crystal; system; theory; remark; Bader charge on W in the ground state [e]; Bader charge of W with the core hole (hole charge included) [e]
bare W(110); "surface W atom (bonded to 10 W, and to 2 C and Mg of the adsorbate; 0.2 Å above the adsorbate-free surface's top heavy atom; one of 2 alike) beside intact adsorbed MgCp2, coverage 0.88 per nm²"; r2SCAN on r2SCAN+rVV10 geometries; partly dissociated, with a bond stretched by over 18%; 0.21; -0.40